DFT results

Crystal; Space group; Case; Theory; Remark; Highest zone-center phonon [cm⁻¹]
Li₂MgPb; No. 225; in the Li₂CdPb lattice; r2SCAN; without LO-TO splitting; 318
Sc5AlN6; P-6m2; -; PET-OMAD-S+D3(BJ) (machine-learned potential); without LO-TO splitting; 775